Cd6 O8 Pd1 [#225] by r2SCAN => mean electron effective mass 0.23 electron masses
CaCoPoO5 [C2/c] by r2SCAN+U => mean electron effective mass 0.50 electron masses
C16H14CoN4O2S2 [#2] by r2SCAN+rVV10 => mean electron effective mass 14.00 electron masses
Br2 Cl6 Zr1 [#15] by r2SCAN+rVV10 => mean electron effective mass 5.90 electron masses